Computed values

rev-vdW-DF2 gives Al(CH3)3(ads) on NiAl(110) (Al/Ni-terminated, precovered with Cp at 1.8 × 10¹⁴ cm⁻²) (slab cell with a surface area of 1.64 nm²) a shortest Al–Ni bond length between adsorbate and surface of 2.71 Å, a shortest bond from adsorbate Al to surface Al of 3.17 Å and a longest intra-adsorbate Al-C bond length of 2.02 Å.

r²SCAN+rVV10 predicts that AlEt3 adsorbed on bare Ni(111) (coverage 1.20 per nm², intact) (remark: at best metastable, as a reacted form is lower in r2SCAN+rVV10) has a shortest bond from adsorbate Al to surface Ni of 2.36 Å, a shortest bond from adsorbate C to surface Ni of 2.09 Å, a largest Al-C bond length change, adsorbed minus free molecule of 0.293 Å and a largest C-H bond length change, adsorbed minus free molecule of 0.013 Å.